Simulation summary

r2SCAN meta-GGA gives Na4CoO3 in Cc a formation energy per atom of -1.30 eV/atom.
r2SCAN+U predicts that monoclinic FeGeVO5 in C2/c has a ρ_calc of 4.51 g/cm3 and a ΔE vs. competing phases of 48 meV/atom.
r2SCAN+rVV10 gives cubic CsPbBr3 in Pm-3m a ρ_calc of 4.73 g/cm3, a ΔE vs. competing phases of 36 meV/atom and a cohesive energy Ec of 3.12 eV/atom. As measured, CsPbBr3 (orthorhombic, Pnma) has a density of 4.86 g/cm³.
r2SCAN meta-GGA predicts that hexagonal LaAuAl in P-62m has a formation energy per atom of -0.79 eV/atom.